RPBE at r2SCAN's lattice predicts that a Be_Ga-Sn_Ga pair in ZB gallium monoarsenide (charge state 0, Cs symmetry) has a ⟨d(Be–As)⟩ (defect Be, 4 neighbors, 64-site cell, 1 k-point) of 2.260 Å.